Simulation summary

When O-deficient, Sb-doped monoclinic Hf$_{0.5}$Zr$_{0.5}$O$_2$ (P21/c), 6.25% of cation sites holding Sb and 1.56% of O sites empty for charge neutrality (zero pressure, one Hf$_{15}$Zr$_{15}$Sb$_2$O$_{63}$ SQS) is calculated with r2SCAN+rVV10, the effective coordination number of Sb is 4.7, the mean bond length of Sb is 2.153 Å, the effective coordination number of Hf is 6.7, the mean bond length of Hf is 2.129 Å, the effective coordination number of Zr is 6.6 and the mean bond length of Zr is 2.139 Å. We ran LDA on tetragonal (P42/nmc) Hf0.5Zr0.5O2 with Ti on 6.25% of the cation sites (clamped to the polar phase's (001) plane at 0% biaxial strain, in its own lowest orientation, one quasi-random Hf15Zr15Ti2O64 cell) (remark: the same calculation in r2SCAN+rVV10 missed its lab check) and found that its energy relative to the polar Pca21 film is 38.7 meV per formula unit. We ran r²SCAN on a Zn atom (bonded to 4 O; 2.78 Å from the defect) at interstitial H (charge +1; as a hydroxyl; nearest metals Ga at 2.3 Å, Zn at 2.5 Å, Zn at 2.6 Å, Ga at 2.6 Å and Zn at 2.8 Å) in amorphous InGaZnO$_4$ cooled from the melt at 270 K/ps (remark: such values missed their lab check; a learned potential made the glass; includes a lasting rearrangement of the glass; the sign means little, as η is near 1) and found that its quadrupole coupling C_Q of ⁶⁷Zn is 18.0 MHz and its field-gradient asymmetry η is 0.93. When V_O defect in amorphous In-Ga-Zn oxide, In/Ga/Zn = 2/1/3 (structure 7, 162 atoms per cell) is calculated with HSE06 (relaxed in HSE06) + transition-state theory with r2SCAN prefactors (remark: a learned potential made the glass; not checked against measurements), the log10 of the defect's diffusivity in cm²/s (charge +2, at 100 °C) is -20.0, the log10 of the defect's diffusivity in cm²/s (charge +2, at 200 °C) is -16.0, the log10 of the defect's diffusivity in cm²/s (charge +2, at 300 °C) is -13.4 and the log10 of the defect's diffusivity in cm²/s (charge +2, at 400 °C) is -11.6. When the reaction O-H* + SiHMe(OEt)2 → O-SiHMe(OEt)* + EtOH (first ligand exchange) on non-crystalline SiO$_2$ with 4.1 surface OH per nm² (1.45 nm² surface cell) is calculated with r2SCAN+rVV10 (remark: this method missed its lab check on barriers; one patch of a glass that a learned potential made), the activation barrier (from the adsorbed state) is 1.18 eV, the transition-state energy (relative to the separated reactants) is -0.07 eV and the reverse barrier (from the adsorbed products) is 1.18 eV. We ran transition-state theory on ωB97M-V//r2SCAN+rVV10 on the reaction HfCl4 → HfCl4 (which only trades Cl with the surface, and is left with no bond to it) on silicon (100) surface, 2×1 dimer reconstruction, with one chlorine atom on each dimer atom (10 Pa gas pressure, 1.18 nm² cell) (remark: r2SCAN+rVV10 missed its lab check on sticking probabilities; a product has no bond to the surface, and might desorb) and found that its log10 of the reverse rate constant in s⁻¹ (250 °C) is 3.6. We ran r²SCAN on a nickel vacancy (VNi) in Ni$_5$Al$_3$ [Cmmm] (with b the longer of the a and b axes) (remark: this method missed its lab check on diffusion in compounds) and found that its migration barrier (along a) is 1.43 eV, its activation energy of diffusion, formation plus migration (along a, stoichiometric crystal at 300 °C) is 2.51 eV, its migration barrier counted from the lowest metastable state on its path (along a) is 1.28 eV, its migration barrier (along b) is 1.43 eV, its activation energy of diffusion, formation plus migration (along b, stoichiometric crystal at 300 °C) is 2.51 eV and its migration barrier counted from the lowest metastable state on its path (along b) is 1.28 eV. We ran HSE06 ΔSCF on an O atom (bonded to 1 H at 0.98 Å, 2 Al at 1.86 to 1.97 Å and 1 Zr at 2.69 Å; bonded to the added H; 1.2 Å into the amorphous Al2O3 from the interface) at interstitial H (charge +1; 1.5 Å into the amorphous Al2O3 from the interface) in a stack of orthorhombic Hf0.5Zr0.5O2(100) on amorphous Al2O3 (remark: atoms' shifts narrowly missed their lab check; one small model of the interface; the alloy is an ordered stand-in; includes this model's interface dipole) and found that its core-level O 1s binding-energy shift (relative to the mean line inside the orthorhombic Hf0.5Zr0.5O2 without the defect) is 2.73 eV. When an O atom (bonded to 3 In and 1 Zn; 3.27 Å from the defect) at an O vacancy holding one H (charge -1; as H on metal; the missing O was bonded to 1 In, 1 Ga and 2 Zn; nearest metals In at 1.4 Å, In at 2.1 Å, In at 2.1 Å, Zn at 3.0 Å and Ga at 3.4 Å) in a-InGaZnO (In:Ga:Zn = 4:2:3) is calculated with r²SCAN (remark: such values missed their lab check; a learned potential made the glass; metals trap two of the electrons, and in HSE06 such forms are almost never as stable as charge +1), the quadrupole coupling C_Q of ¹⁷O is -2.52 MHz and the field-gradient asymmetry η is 0.29. We ran LAK + defect scattering theory on Br on Ru's site in Ru [P63/mmc] and found that its residual resistivity in the dilute limit (averaged over directions) is 10.9 μΩ cm per at.%. When an O atom (neighbours Ga at 1.84 Å (which has 3 O), Ga at 1.88 Å (5 O), Ga at 1.98 Å (3 O); 2.39 Å from the defect) at an O vacancy holding one H (charge 0; as H on metal; the missing O was bonded to 3 Ga; nearest metals Ga at 2.2 Å, Ga at 2.4 Å, Ga at 2.6 Å, Ga at 3.1 Å and Ga at 3.3 Å) in non-crystalline Ga$_2$O$_3$ is calculated with r²SCAN (remark: a learned potential made the glass; this form is never the stable one in HSE06), the net s spin on the atom (in its PAW sphere) is 0.009 electrons and the net p spin on the atom (in its PAW sphere) is 0.050 electrons. When the gas-phase proton-transfer reaction RhCl(CO)$_2$ + H$_2$O$_2$ → Rh(OOH)(CO)$_2$ + HCl is calculated with r2SCAN-D4//ωB97X-D3(BJ) (remark: the same calculation in ωB97M-V missed its lab check on transition metals' reaction enthalpies), the reaction enthalpy at 298 K is 0.3 kJ/mol.